First-principles data

1. a-In–Ga–Zn–O with cation ratio In:Ga:Zn = 2:3:1, H atom (of a hydroxyl; nearest O at 0.988 and 1.89 Å; its O has Ga at 1.88 Å (which has 4 O), In at 2.15 Å (6 O)) at interstitial H (charge +1; as a hydroxyl; nearest metals Ga at 2.4 Å, In at 2.5 Å, Ga at 2.5 Å, Ga at 2.8 Å and Ga at 3.0 Å): LAK on r²SCAN geometries (remark: such values missed their lab check, which had only other elements; a learned potential made the glass; includes a lasting rearrangement of the glass) nuclear quadrupole coupling constant C_Q of ²H 0.222 MHz, EFG asymmetry parameter η 0.06
2. a-In–Ga–Zn–O with cation ratio In:Ga:Zn = 1:3:6, In atom (bonded to 5 O and 1 H; to 6 O without the defect; 1.94 Å from the defect) at an O vacancy holding one H (charge -1; as H on metal; the missing O was bonded to 1 In, 1 Ga and 2 Zn; nearest metals Zn at 1.6 Å, Zn at 1.8 Å, Ga at 2.2 Å, In at 2.3 Å and Zn at 2.6 Å): DFT-r2SCAN (remark: not checked against measurements; a learned potential made the glass; it may ionize in a larger cell; metals trap two of the electrons, and in HSE06 such forms are almost never as stable as charge +1; without the cell's charged background, about 0.2 eV higher per unit of positive charge; with the core hole its sign may differ) initial-state contribution to the In 1s binding energy shift from the average over In atoms in the defect-free film 0.02 eV, initial-state In 1s core-level binding energy shift relative to the same atom in the defect-free structure -0.16 eV
3. Ta(CH3)3Cl2(a) → Ta(CH3)3Cl(a) + Cl(a) on Al-terminated Al3Ta(110) predosed to a coverage of 17.2 H atoms/nm², simulation cell of 1.4 nm² in the surface plane: harmonic transition-state theory on r²SCAN+rVV10//rev-vdW-DF2 (remark: the same calculation in rev-vdW-DF2 missed its lab check on clean surfaces' barriers; the surface itself rearranges; the layer rearranges into a higher form than its reference, and a lower one may exist; the barrier may be too high, as the path starts above the reactants' lowest state; the search may have missed a lower arrangement of the layer; may include a further rebuilding of the surface; may be too fast, as any rise to the separated fragments isn't counted) log10 kf(200 °C) in s⁻¹ 2.4, log10 kf(300 °C) in s⁻¹ 4.3, log10 kf(400 °C) in s⁻¹ 5.6
4. fluorine-on-oxygen substitutional defect in Ga2O3 (amorphous), EF at the CBM, chemical potentials referenced to ½F2 and ½O2: HISS (remark: a learned potential made the glass; not checked against measurements) standard deviation of the formation energy over sites, charge state +1 0.35 eV
5. shorted capacitor of wurtzite Al0.67Sc0.33N (0001) on Pt(111) and under Hf-ended HfN(111), 8 cation planes thick, ordered alloy with zigzag chains of the rarer cation, fcc Pt and rock-salt HfN strained to fit the film, abrupt single-domain model, polarized toward the top interface: PBEsol on r²SCAN+rVV10 geometries (remark: not checked against measurements; a band edge may be pinned at the Fermi level) normal component of the electric field within the film (negative if directed against the polarisation) -6.9 MV/cm
6. Ta2AlC (P63/mmc, No. 194), Mg diffusing by the vacancy mechanism, on the Al sublattice, in a pair with one Al vacancy: RPBE on r²SCAN geometries (remark: not checked against measurements; activation energies built on it missed their lab check) migration barrier within the (001) plane 0.80 eV, E_saddle,max (solute hops) − E_min (solute–vacancy pair) 0.80 eV
7. chlorinated monoclinic HfO2(-111) with 2.3 terminal and 6.9 bridging Cl per nm², one impact of a neutral 50 eV Ar atom, projectile launched perpendicular to the surface, aimed to miss chlorine at height 1.1 Å by 0.48 Å and hafnium at depth 0.6 Å by 1.72 Å, 0 K substrate, negative depths lie above the highest host atom: r²SCAN molecular dynamics (remark: one trajectory, not a mean) potential energy change at 0.8 fs -0.03 eV, potential energy change at 5 fs 0.05 eV, potential energy change at 9.2 fs 1.06 eV, potential energy change at 13.5 fs 7.28 eV, potential energy change at 18.6 fs 22.08 eV, potential energy change at 27.7 fs 10.12 eV
8. bare Ir(111) substrate, ordered monolayer of the phosphonic acid C11H26NO3P (R-PO(OH)2 → RPO3H* + ½ H2, R = 11-aminoundecyl), grafting density 5.24 molecules/nm², 1 per simulation cell: BEEF-vdW on rev-vdW-DF2 geometries (remark: this kind of calculation missed its lab check; such changes were mostly too negative) work-function modification Δϕ due to the coating -2.83 eV